Simulation summary

We ran GGA-PBEsol on VCr7 [P4/mmm, No. 123] and found that its C33 is 518.6 GPa, its C44 is 99.19 GPa, its VRH Poisson's ratio is 0.298, its polycrystalline longitudinal elastic wave velocity v_l is 7.627 km/s, its v_t (polycrystal) is 4.093 km/s and its θ_D^el is 606.0 K.
We ran LDA on PbMgPF [P4/nmm, No. 129] and found that its C33 is 74.14 GPa, its C44 is 21.22 GPa and its VRH Poisson's ratio is 0.319.